Calculations on Cu [Fm-3m] with WC yield a density of states within about 0.2 eV of the Fermi level of 0.298 states/eV per atom and a mean Fermi velocity of 10.96 10⁵ m/s.

Calculations on BaPbScTiO₆ [F-43m] with revTPSS yield a density of states within about 0.2 eV of the Fermi level of 0.637 states/eV per atom and a largest spin moment on one atom of 0.000 μB.